First-principles data

Within DFT-LDA, Ni$_{5}$FeMn$_{4}$(110) surface (C2/m, no. 12) (7.7 Å thick layer) is found to have a density of states within about 0.2 eV of the Fermi level of 0.803 states/eV per atom, a spin polarisation near the Fermi level of -37.09 % and a largest spin moment on one atom of 3.972 μB.
Within HSE, Al$_{3}$MnSc$_{3}$Si$_{2}$(10$\bar{1}$0) surface (P$\bar{6}$2m, no. 189) (17.1 Å thick layer) (remark: not the ground state) is found to have a density of states within about 0.2 eV of the Fermi level of 0.368 states/eV per atom, a spin polarisation near the Fermi level of -28.07 % and a largest spin moment on one atom of 3.520 μB.
Within GGA-PBEsol, Ni$_{3}$CoFe(100) surface (I4mm, no. 107) (7.4 Å thick layer) is found to have a density of states within about 0.2 eV of the Fermi level of 1.331 states/eV per atom, a spin polarisation near the Fermi level of -73.10 % and a largest spin moment on one atom of 2.844 μB.
Cu$_{5}$Ni$_{2}$Pt (I4/mmm, no. 139) was studied in DFT-LDA, where its density of states within about 0.2 eV of the Fermi level equals 0.758 states/eV per atom.
Within GGA-PBEsol, Nb$_{2}$Ta$_{2}$CN$_{3}$ (P$\bar{3}$m1, no. 164) is found to have a density of states within about 0.2 eV of the Fermi level of 0.352 states/eV per atom.
Cu$_{5}$Pt$_{4}$Co (P$\bar{1}$, no. 2) was studied in GGA-PBEsol, where its density of states within about 0.2 eV of the Fermi level equals 0.874 states/eV per atom, its spin polarisation near the Fermi level equals -45.07 %, its shear modulus (Hill average) equals 70.28 GPa, its Young's modulus (Hill average) equals 190.4 GPa, its largest spin moment on one atom equals 1.921 μB and its Poisson's ratio (Hill average) equals 0.355.
The (10-10) surface of TiRhP (P-62m) (21.5 Å film) was studied in HSEsol, where its density of states within about 0.2 eV of the Fermi level equals 0.406 states/eV per atom.
InAg$_{5}$Sr(100) surface (I$\bar{4}$m2, no. 119) (3.6 Å thick layer) was studied in vdW-DF-C09 (remark: doubtful), where its density of states within about 0.2 eV of the Fermi level equals 0.425 states/eV per atom.
Within vdW-DF2, In$_{2}$PdIrBa(100) surface (P4/nmm, no. 129) (9.3 Å thick layer) is found to have a density of states within about 0.2 eV of the Fermi level of 0.586 states/eV per atom.
Within HSE, a (100)-oriented surface of Co$_{3}$B (tricobalt boride) (Pnma, no. 62) (5.1 Å thick layer) is found to have a density of states within about 0.2 eV of the Fermi level of 0.207 states/eV per atom, a spin polarisation near the Fermi level of -11.92 % and a largest spin moment on one atom of 2.168 μB.
The (100) surface of Hf4VN4 (I4/m) (6.9 Å film) was studied in GGA-PBEsol, where its density of states within about 0.2 eV of the Fermi level equals 0.501 states/eV per atom.
Within GGA-PBEsol, In2BSb3 (I-4m2) is found to have a density of states within about 0.2 eV of the Fermi level of 0.143 states/eV per atom, a shear modulus (Hill average) of 22.30 GPa, a Young's modulus (Hill average) of 58.81 GPa, an elastic constant C11 of 78.14 GPa, an elastic constant C12 of 38.71 GPa and an elastic constant C13 of 41.96 GPa.
Ag$_{2}$Pt(100) surface (P2/m, no. 10) (20.8 Å thick layer) was studied in r2SCAN+SOC, where its density of states within about 0.2 eV of the Fermi level equals 0.410 states/eV per atom.
Within HSE, YPd5Al2 (I4/mmm) is found to have a density of states within about 0.2 eV of the Fermi level of 0.216 states/eV per atom.
Within rVV10, an atomically thin sheet of ordered Zr$_{0.5}$Ti$_{0.5}$SeTe (Pm, no. 6) (2 ML) is found to have a density of states within about 0.2 eV of the Fermi level of 0.314 states/eV per atom.
Within GGA-PBEsol, GaPt$_{3}$Fe(100) surface (C2/c, no. 15) (4.4 Å thick layer) is found to have a density of states within about 0.2 eV of the Fermi level of 0.684 states/eV per atom, a spin polarisation near the Fermi level of -26.25 % and a largest spin moment on one atom of 3.251 μB.
A sheet of HfTaSe2Te2 (Cm) (3 layers) was studied in GAM, where its density of states within about 0.2 eV of the Fermi level equals 0.475 states/eV per atom.
A (010) film of Au3In5Sn (about 14 Å thick ({110} on the underlying cubic axes), with Ag for the outermost In) was studied in GGA-PBEsol, where its density of states within about 0.2 eV of the Fermi level equals 0.350 states/eV per atom.
Within vdW-DF-cx, Ta2NbWC3 (R3m) is found to have a density of states within about 0.2 eV of the Fermi level of 0.355 states/eV per atom.
A film, in (110) orientation, of MoO$_{2}$ (molybdenum dioxide) (~10 Å thick) was studied in optB88-vdW, where its density of states within about 0.2 eV of the Fermi level equals 0.436 states/eV per atom.
Within GGA-PBEsol, RhMo$_{2}$V$_{3}$ (P4/mmm, no. 123) is found to have a density of states within about 0.2 eV of the Fermi level of 0.829 states/eV per atom, a shear modulus (Hill average) of 70.42 GPa, a Young's modulus (Hill average) of 192.7 GPa, an elastic constant C11 of 393.8 GPa, an elastic constant C12 of 187.7 GPa and an elastic constant C13 of 151.6 GPa.
Ni$_{3}$Rh(111) surface (Pm$\bar{3}$m, no. 221) (4.1 Å thick layer) was studied in GGA-PBEsol, where its density of states within about 0.2 eV of the Fermi level equals 1.595 states/eV per atom, its spin polarisation near the Fermi level equals -61.59 % and its largest spin moment on one atom equals 0.898 μB.
Sn$_{4}$CuNiCa$_{2}$(010) surface (Amm2, no. 38) (8.7 Å thick layer) was studied in HSE, where its density of states within about 0.2 eV of the Fermi level equals 0.359 states/eV per atom.
The (110) surface of CaIrB (C2/m) (10.9 Å film) was studied in HSE, where its density of states within about 0.2 eV of the Fermi level equals 0.215 states/eV per atom.
Within r²SCAN, Hf$_{5}$CN$_{4}$(110) surface (C2/m, no. 12) (6.0 Å thick layer) is found to have a density of states within about 0.2 eV of the Fermi level of 0.314 states/eV per atom.
Within GGA-PBEsol, a film, in (100) orientation, of CuAuYSi$_{2}$ (thickness ≈ 10 Å, Pd substituted for the outermost Au) is found to have a density of states within about 0.2 eV of the Fermi level of 0.368 states/eV per atom.
Zn$_{4}$Ba$_{3}$Ge$_{2}$(010) surface (C2/m, no. 12) (6.6 Å thick layer) was studied in r²SCAN, where its density of states within about 0.2 eV of the Fermi level equals 0.581 states/eV per atom.
AlCo$_{2}$YC(100) surface (Cmcm, no. 63) (7.6 Å thick layer) was studied in r2SCAN+rVV10, where its density of states within about 0.2 eV of the Fermi level equals 0.728 states/eV per atom.
Within WC, ZnAgNiLa$_{2}$(001) surface (P2$_{1}$/m, no. 11) (13.8 Å thick layer) is found to have a density of states within about 0.2 eV of the Fermi level of 0.787 states/eV per atom.
Within r²SCAN, a film, in (001) orientation, of Ga$_{2}$CoTi (thickness t ≈ 9 Å (ordered-cell indices), In substitution at the outermost Ga sites) is found to have a density of states within about 0.2 eV of the Fermi level of 0.417 states/eV per atom.
Within r2SCAN+rVV10, NiIrSi(100) surface (P4/nmm, no. 129) (12.2 Å thick layer) is found to have a density of states within about 0.2 eV of the Fermi level of 0.765 states/eV per atom.
InZnSr$_{3}$(001) surface (Cmcm, no. 63) (8.5 Å thick layer) was studied in TM, where its density of states within about 0.2 eV of the Fermi level equals 0.845 states/eV per atom.